Calculated properties

| formula | case | functional | remark | ground-state-site segregation energy from an interstitial site in bulk RuAl (negative if energetically favourable) [eV] |
|---|---|---|---|---|
| interstitial O atom at the Σ9 (221)[1-10] symmetric tilt boundary of CsCl-structured RuAl | one solute atom per 0.80 nm² | RPBE | not checked against measurements | -1.28 |